DFT results

Crystal, Symmetry, Method, Volume [Å³/atom]
InPd6Hf, "P4/mmm, No. 123", PBEsol, 15.6